Calculated properties

Crystal; Case; Theory; Remark; Single stable charge state over the full range of E_F in the Si gap [e]
O vacancy with added H and F near the interface of SiO2 on Si(001) (model 2); located in Si, interface 1 at a distance of 0.8 Å; HISS; "one site in one model; shallow levels aren't counted"; 0.00
H-decorated V_O near the interface of Hf0.5Zr0.5O2/SiO2/Si(001); 0.1 Å into the amorphous SiO2 from interface 2, the first interface of SiO2 with Hf0.5Zr0.5O2; HISS; "one site in one model; shallow levels aren't counted"; 1
(V_O + 2F) defect near the interface of Si4O5N2 with the Si(001) substrate; 1.5 Å deep in a-Si4O5N2, measured from interface 1; DFT-HSE06; "one site in one model; shallow levels aren't counted"; 0.00
regular Si atom (as a self-trapping site) near the interface of HfO2/SiO2 on Si(001); in amorphous HfO2, 0.2 Å from the first SiO2/HfO2 interface (interface 2), site coordinated by 4 O; TASK; "one site in one model; shallow levels aren't counted"; 0.00
N_2O≡Si• dangling bond with added H, near the Si2N2O/Si(001) interface; 3.4 Å deep in a-Si2N2O, measured from interface 2; DFT-r2SCAN; "one site in one model; shallow levels aren't counted; a lower structure may be missing; a form with H as a separate proton is probably lower"; 0.00